Simulation summary

Calculations on a Si atom (bonded to 3 Si at 2.33 to 2.38 Å; 0.0 Å from the defect's centre; 1.4 Å into the Si from the interface) at a Si dangling bond (backed by three Si) (charge 0; spin moment 1 μB; 1.4 Å into the Si from the interface) in a stack of SiO2/Si(001) system with nitrogen incorporation with HSE06 hybrid DFT (remark: one small model of the interface) yield an IAO atomic charge of silicon in the electronic ground state of -0.03 e.